{"compound": "MgTe", "space_group": "P42/mnm", "system": "+1% uniaxial strain along [100], other dimensions held", "method": "DFT-PBEsol", "onset of strong absorption (10 per μm) [eV]": 3.297, "reflectance at 589 nm [%]": 21.09, "refractive index at 589 nm": 2.698, "extinction coefficient at 589 nm": 0.000, "refractive index at 193 nm": 1.391, "extinction coefficient at 193 nm": 2.328}
{"compound": "Na2ScAsSe2S2", "space_group": "P2/m", "method": "DFT (LDA)", "calculated smallest direct gap [eV]": 1.526}
{"compound": "Ni2 O7 V2", "space_group": "C2/c", "method": "DFT-PBEsol", "remark": "not the ground state", "net magnetic moment [μB per atom]": 0.36}
{"compound": "Au2 Ga1 Sn2", "space_group": "Cmc2_1", "system": "uniaxial strain ∥ [010]: -1.2%", "method": "DFT (LDA)", "density of states within about 0.2 eV of the Fermi level [states/eV per atom]": 0.258}
{"compound": "Ba3 Cl2 O5 Tb2", "space_group": "I4/mmm", "system": "biaxial ε∥ = -1.2%, (110) plane", "method": "hybrid DFT (HSE06)", "remark": "doubtful: the k-points may have missed a band edge, or a crossing of bands", "calculated band gap [eV]": 3.52}
{"compound": "ordered Cd0.125Hg0.125Zn0.75Te", "space_group": "Cm", "system": "uniaxial strain ∥ [010]: +3%", "method": "mBJ", "calculated band gap [eV]": 1.50}
{"compound": "As2 Ba1 Mn1 O8", "space_group": "C2/m", "method": "DFT-PBEsol", "net magnetic moment [μB per atom]": 0.25}
{"compound": "Cs2KYBr6", "space_group": "I4/mmm", "method": "SevenNet-0+D3(BJ) (machine-learned potential)", "volume [Å³ per atom]": 40.4}